First-principles data

the aqueous cleavage of the Si-O bond of Si(CH3)3-OSi(OH)3 (a cluster model of a silylated oxide or low-k film) by acetic acid, 3 further explicit waters, etchant at 1 mol/L, associative path / r2SCAN-D4/SMD//B3LYP-D4 (remark: this method missed its lab check) / Gibbs energy barrier at 25 °C (largest rise from the reactants or any minimum reached first): 115.4 kJ/mol / log10 of the Eyring rate per bond in s⁻¹ (25 °C, 1 mol/L of etchant): -7.4
Si-N cleavage reaction in silicon nitride wet etching by aqueous NH2O⁻ (model cluster Si(NHSiH3)2F-NHSiH3), associative attack at 1 molar etchant, with 3 more water molecules included explicitly / ωB97M-V/SMD//B3LYP-D4 (remark: this method missed its lab check; ωB97M-V's Si-N barriers are far below those from measured etch rates) / Gibbs energy barrier at 25 °C (largest rise from the reactants or any minimum reached first): 59.7 kJ/mol / log10 of the Eyring rate per bond in s⁻¹ (25 °C, 1 mol/L of etchant): 2.3 / log10 of the second-order Eyring rate constant per bond in L mol⁻¹ s⁻¹ (25 °C, dilute limit): 7.0
the aqueous oxidation of the Si-H bond of SiH3-H by HO2⁻, 3 further explicit waters, etchant at 1 mol/L, multistep oxidation / PBE0-D3(BJ)/SMD//B3LYP-D4 (remark: this method missed its lab check) / Gibbs energy barrier at 25 °C (largest rise from the reactants or any minimum reached first): 67.0 kJ/mol / log10 of the Eyring rate per bond in s⁻¹ (25 °C, 1 mol/L of etchant): 1.0
acid hydrolysis of the Si–N bond in the silicon nitride cluster model Si(NH2)3-NHSi(OH)3 by H3O⁺ in aqueous solution, associative attack at 1 molar etchant, with 3 more water molecules included explicitly / ωB97M-V/SMD//B3LYP-D4 (remark: this method missed its lab check; probably overstates the barrier, as another protonated group would leave first; ωB97M-V's Si-N barriers are far below those from measured etch rates) / Gibbs energy barrier at 25 °C (largest rise from the reactants or any minimum reached first): 70.2 kJ/mol / log10 of the Eyring rate per bond in s⁻¹ (25 °C, 1 mol/L of etchant): 0.5
the aqueous cleavage of the Si-N bond of Si(NH2)2F-N(SiH3)2 (a cluster model of silicon nitride) by acid hydrolysis with H3O⁺, 3 further explicit waters, etchant at 1 mol/L, associative path / LC-ωPBE-D3(BJ)/SMD//B3LYP-D4 (remark: this method missed its lab check; probably overstates the barrier, as another protonated group would leave first; ωB97M-V's Si-N barriers are far below those from measured etch rates) / Gibbs energy barrier at 25 °C (largest rise from the reactants or any minimum reached first): 42.6 kJ/mol / log10 of the Eyring rate per bond in s⁻¹ (25 °C, 1 mol/L of etchant): 5.3
the aqueous cleavage of the Ge-Ge bond of Ge(GeH3)(OH)2-GeH3 (a cluster model of germanium) by water, 3 further explicit waters, in pure water, an alternative to the lowest path found, direct path with no adduct / ωB97M-V/SMD//B3LYP-D4 (remark: this method missed its lab check; ωB97M-V's barriers for Ge and SiGe are far above those from measured etch rates) / Gibbs energy barrier at 25 °C (largest rise from the reactants or any minimum reached first): 137.7 kJ/mol
aqueous cleavage of the Si-O bond of Si(OH)-O at a corner of the prism Si6O9, on the edge between its two triangles, whose other corners bear H (a cluster model of SiO2) by HF2⁻, associative attack at 1 molar etchant, with 3 more water molecules included explicitly / r2SCAN-D4/SMD//B3LYP-D4 (remark: this method missed its lab check) / Gibbs energy barrier at 25 °C (largest rise from the reactants or any minimum reached first): 44.0 kJ/mol / log10 of the Eyring rate per bond in s⁻¹ (25 °C, 1 mol/L of etchant): 5.1
breaking of the silicon–silicon bond in SiH2(OH)-Si(SiH3)(GeH3)2 (a molecular model of SiGe) by the HF2⁻ ion in water, associative attack at 1 molar etchant, with 3 more water molecules included explicitly / r2SCAN-D4/SMD//B3LYP-D4 (remark: this method missed its lab check) / Gibbs energy barrier at 25 °C (largest rise from the reactants or any minimum reached first): 44.9 kJ/mol / log10 of the Eyring rate per bond in s⁻¹ (25 °C, 1 mol/L of etchant): 4.9
the aqueous cleavage of the Si-Si bond of Si(OH)F2-SiH3 (a cluster model of silicon) by F⁻, 3 further explicit waters, etchant at 1 mol/L, associative path / DLPNO-CCSD(T)/CBS//B3LYP-D4 plus ωB97M-V/SMD solvation (remark: this method missed its lab check) / Gibbs energy barrier at 25 °C (largest rise from the reactants or any minimum reached first): 75.2 kJ/mol / log10 of the Eyring rate per bond in s⁻¹ (25 °C, 1 mol/L of etchant): -0.4
aqueous reaction Si(NH2)F2-NH2 + F⁻ (Si–N cleavage, SiN_x cluster model), 3 additional explicit water molecules, 1 M etchant, associative pathway, not the lowest path found / r2SCAN-D4/SMD//B3LYP-D4 (remark: this method missed its lab check; ωB97M-V's Si-N barriers are far below those from measured etch rates) / Gibbs energy barrier at 25 °C (largest rise from the reactants or any minimum reached first): 46.5 kJ/mol
oxidation of the silicon–hydrogen bond of Si(OH)3-H with H2O2 in aqueous medium, extra explicit H2O: 3, etchant: 1 mol/L, reaction type: multistep oxidation / r2SCAN-D4/SMD//B3LYP-D4 (remark: this method missed its lab check) / Gibbs energy barrier at 25 °C (largest rise from the reactants or any minimum reached first): 65.4 kJ/mol / log10 of the Eyring rate per bond in s⁻¹ (25 °C, 1 mol/L of etchant): 1.3
breaking of the Si-N bond in a cluster model of SiCN, Si(CH3)2(NH2)-NHSiH3, on reaction with OH⁻ in the aqueous phase, associative attack at 1 molar etchant, with 3 more water molecules included explicitly / ωB97M-V/C-PCM//B3LYP-D4 (remark: this method missed its lab check; ωB97M-V's Si-N barriers are far below those from measured etch rates) / Gibbs energy barrier at 25 °C (largest rise from the reactants or any minimum reached first): 92.1 kJ/mol / log10 of the Eyring rate per bond in s⁻¹ (25 °C, 1 mol/L of etchant): -3.3